Calculated properties

Compound & Space group & System & Method & Result \\
\hline
rhombohedral ordered AlP$_{0.5}$Sb$_{0.5}$ & R3m & +1% biaxial strain parallel to (0001) & HSE06@PBE & theoretical E$_{g}$ 0.99 eV \\
orthorhombic ordered W$_{0.75}$Mo$_{0.25}$Se$_{2}$ & Imm2 & - & PET-OMat-S+D3(BJ) (machine-learned potential) & cell volume per atom 19.9 Å^3/atom \\
hexagonal HgAuNi$_{6}$ & P$\bar{6}$m2 & +2.25% (11$\bar{2}$0) biaxial strain, out-of-plane dimension fixed & PBEsol & net spin moment 0.33 μ_B/atom \\
Li4Fe3Ge & R32 & - & PBE & lattice constant a 7.255 angstrom; lattice constant c 15.06 angstrom \\